Calculated properties

Task: estimate the r²SCAN+rVV10 result for a top Hf atom (originally bonded to 6 F) carrying 1 C2H5 (the surface has 1 F fewer) on (100) HfF$_4$ surface (lateral cell area of 1.52 nm²).
Answer: net Bader charge on the Hf atom 2.71 e, net Bader charge of all ligands -0.38 e, outward displacement Δz of the hafnium atom 0.02 Å, shortest Hf-surface bond distance, d$_{min}$ 2.02 Å and number of bonds still linking the Hf atom to the surface 5

Q: What does r²SCAN+rVV10 give for a top Hf atom (originally bonded to 4 O and 3 Cl) carrying 2 THF on Cl-covered monoclinic HfO$_2$(-111), 9.2 Cl atoms/nm² (lateral cell area of 1.31 nm²) (remark: a state may be metastable; crowded by its periodic images; includes the strain of a crowded layer)?
A: The net Bader charge on the Hf atom is 2.56 e, the net Bader charge of all ligands is 0.18 e, the outward displacement Δz of the hafnium atom is 4.53 Å, the shortest Hf-surface bond distance, d$_{min}$ is 2.54 Å and the number of bonds still linking the Hf atom to the surface is 1.